Simulation summary

Cs2SnBrCl3I2 (Fmm2, orthorhombic); r²SCAN+D3(BJ)-ATM+SOC; V/N: 36.6 Å3/atom
GaInAsSb (P3m1, trigonal); PET-MAD-S 1.6 (machine-learned potential); lowest q = 0 optical phonon frequency ν_opt (minus sign if imaginary): 26.46 cm⁻¹
GeC (P-6m2, hexagonal), (0001) biaxial strain, ε = -3%; TM; calculated energy band gap: 0.21 eV
ZrTi3O2S2 (P3m1, trigonal); DFT-PBEsol; V/N: 12.4 Å3/atom